{"formula": "CaLaCrTiO6", "sg": "No. 7", "xc": "derived from displacements and Berry phases for the dielectric response (r2SCAN)", "frequency of the softest polar mode [cm⁻¹]": 92}
{"formula": "Cu2NiSiO5", "sg": "No. 12", "xc": "derived from displacements and Berry phases for the dielectric response (r2SCAN+U)", "frequency of the softest polar mode [cm⁻¹]": 114}